First-principles data

Crystal & Space group & Case & Functional & Remark & Result \\
\hline
bare IrO2(110) & - & etch step *Ir + *OH + HCl(g) → *Ir-Cl + H2O(g) (HCl turning OH into H2O; once the site has reacted with 1 HCl), 1.20 nm² cell & r²SCAN+rVV10 & - & length of the new Ir-Cl bond in the product 2.26 Å \\
dipolar dissociation (DD) channel e⁻ + YCl$_2$(NCO) → Cl⁻ + [YCl(NCO)]⁺ + e⁻ (gas phase) & - & - & ωB97M-V//ωB97X-D3(BJ) & not checked against measurements & thermochemical threshold energy at 0 K 8.19 eV \\
gaseous AlMe(nPr) & - & name: methyl(propyl)aluminium & B2GP-PLYP-D3(BJ)//ωB97X-D3(BJ) & not checked against measurements & vertical ionization energy 6.76 eV; vertical electron affinity 0.48 eV; adiabatic electron affinity 0.89 eV; anion vertical detachment energy 1.11 eV \\
amorphous GaZnO_x (Ga/Zn = 5/1) & - & Zn atom (bonded to 4 O; 3.69 Å from the defect) at interstitial H (charge -1; as H on metal; nearest metals Ga at 1.6 Å, Ga at 2.5 Å, Ga at 2.8 Å, Ga at 3.0 Å and Ga at 3.3 Å) & LAK on r²SCAN geometries & such values missed their lab check; a learned potential made the glass; usually not the lowest form at this charge & quadrupole coupling C_Q of ⁶⁷Zn 27.4 MHz \\
non-crystalline Ga$_2$O$_3$ & - & O atom (bonded to 3 Ga; to 4 Ga without the defect; 2.68 Å from the defect) at interstitial H (charge -1; as a hydroxyl; nearest metals Ga at 2.4 Å, Ga at 2.5 Å, Ga at 2.5 Å, Ga at 2.6 Å and Ga at 2.7 Å) & r2SCAN & such values missed their lab check; a learned potential made the glass; metals trap two of the electrons, and in HSE06 such forms are almost never as stable as charge +1; includes a lasting rearrangement of the glass & quadrupole coupling C_Q of ¹⁷O 4.53 MHz; field-gradient asymmetry η 0.62 \\
Si-Br acid hydrolysis of SiH$_2$(SiH$_3$)-Br with H$_3$O⁺ (halogen-etched Si cluster model, aqueous) & - & plus 3 explicit H2O, etchant conc. 1 M, proceeding associatively & r²SCAN-D4/SMD//B3LYP-D4 & this method missed its lab check; probably too high, as the hydronium must stay beside the bond & Gibbs energy of the reactant complex relative to the separated reactants (25 °C) 36.8 kJ/mol; Gibbs energy of the intermediate relative to the separated reactants (adduct, 25 °C) 46.0 kJ/mol; Gibbs energy of the second transition state relative to the separated reactants (Si-Br breaks and H transfer, 25 °C) 48.8 kJ/mol; Gibbs energy of the product complex relative to the separated reactants (25 °C) 40.8 kJ/mol \\
the reaction C2H6* → C2H5* + H* on Rh(111) & - & - & optB88-vdW//rev-vdW-DF2 & the same calculation in rev-vdW-DF2 missed its lab check & activation barrier from the adsorbed reactant 0.68 eV; energy of the transition state relative to the gas-phase reactant 0.33 eV \\
amorphous InZnO_x (In/Zn = 1/2) & - & In atom (with a share of the trapped electrons; neighbours O at 2.14, 2.15 and 2.17 Å; nearest metal Zn at 2.63 Å; 1.3 Å from the defect) at an O vacancy (charge 0; the missing O was bonded to 1 In and 3 Zn; nearest metals In at 1.3 Å, Zn at 1.7 Å, Zn at 2.4 Å, Zn at 2.6 Å and Zn at 3.5 Å) & r2SCAN & such values missed their lab check, which had only other elements; a learned potential made the glass; the sign means little, as η is near 1 & quadrupole coupling C_Q of ¹¹⁵In -314 MHz; field-gradient asymmetry η 0.90 \\
MeCHO adsorbed on Si(100)-(2×1), with one H on each dimer atom & - & coverage 0.85 per nm², reacted: C2H5O (with H from the surface, on Si) & ωB97M-V//r²SCAN+rVV10 & not checked against measurements; other products may be lower & reactive adsorption energy from the gas (negative if exothermic) -1.84 eV \\
AlCo & Pm$\bar{3}$m & shear displacement of 1/2[1$\bar{1}$1] across the (110) slip plane & LDA on r²SCAN geometries & not checked against measurements & unstable stacking fault energy (also relaxed sideways) 1321 mJ/m² \\
elementary step CHNH* → HCN* + H* on the Si-terminated (011) surface of PtSi (axes b < a < c) & - & - & optB88-vdW//rev-vdW-DF2 & not checked against measurements & reaction energy (each species adsorbed separately) -0.11 eV \\
gaseous CF2BrI & - & name: bromodifluoroiodomethane & B2GP-PLYP-D3(BJ)//ωB97X-D3(BJ) & - & vertical ionization energy 10.05 eV; adiabatic ionization energy 9.87 eV \\